Within DFT (r2SCAN), KCN (space group R3m) is found to have a cell volume per atom of 19.3 Å³ per atom. Within hybrid DFT (HSE06), SnNbO3F (space group Pna2_1) is found to have a calculated smallest direct gap of 3.46 eV, a ρ_calc of 5.27 g/cm³ and a formation energy with respect to competing phases of 20 meV/atom. Within hybrid DFT (HSE06), strontium manganese iron oxide (SrMnFe3O7) (space group C2) is found to have a formation energy of -2.00 eV per atom. 2H-carborundum (space group P6_3mc) was studied in diffusion Monte Carlo on cohesion (with LDA's fixed nodes), where its diffusion Monte Carlo cohesive energy equals 6.51 eV per atom. Experimentally, SiC (3C, F-43m) has a cohesive energy of 1239.9 kJ/mol, or 6.4254 eV per atom (298 K, enthalpy of atomisation from thermochemical data). Within DFT (r2SCAN), the (211) surface of Gd2Hf2O7 (space group Fd-3m) is found to have a specific surface energy of 1.87 J/m2. Within hybrid DFT (HSE06), NaBaTaTcO6 (space group F-43m) is found to have a calculated smallest direct gap of 2.08 eV, a ρ_calc of 7.04 g/cm³ and a formation energy with respect to competing phases of 20 meV/atom. FeRuO4 (space group P21/c) was studied in DFT (r2SCAN), where its magnetization M equals 0.00 μ_B/atom. Within DFT (r2SCAN), the (100) face of intermetallic CuZn (space group P2_13) is found to have a specific surface energy of 1.20 J/m2. Li2FeSnO4 (space group I-4m2) was studied in r²SCAN+U, where its formation energy equals -1.94 eV per atom. The (100) surface of CuBS2 (space group Pna21) was studied in DFT (r2SCAN), where its specific surface energy equals 0.35 J/m2. chromium zinc boride (Cr3ZnB) (space group Cmcm) was studied in DFT (r2SCAN), where its ρ_calc equals 6.83 g/cm³, its formation energy with respect to competing phases equals 75 meV/atom, its energy of cohesion equals 3.75 eV per atom and its density of states at the Fermi level equals 0.41 per eV per atom. Within DFT (PBEsol), intermetallic Co8Sn (space group I4/mmm) is found to have a G of 93 GPa and a Young modulus of 242 GPa. barium titanium oxide (BaTiO) (space group Cmcm) was studied in DFT (r2SCAN), where its formation energy equals -1.88 eV per atom. MnAl2VTeSe4 (space group Pm) was studied in DFT (r2SCAN), where its largest atom-resolved magnetic moment equals 4.31 Bohr magnetons, its saturation magnetization equals 0.00 T and its energy of the lowest non-ferromagnetic order relative to the ferromagnetic state equals -73 meV per magnetic atom. strontium copper chromium fluoride (SrCuCrF6) (space group P2_1) was studied in r²SCAN+U, where its calculated band-gap energy equals 1.05 eV. MnVSiO5 (space group Cc) was studied in hybrid DFT (HSE06), where its largest atom-resolved magnetic moment equals 4.14 Bohr magnetons, its saturation magnetization equals 0.00 T and its energy of the lowest non-ferromagnetic order relative to the ferromagnetic state equals -45 meV per magnetic atom.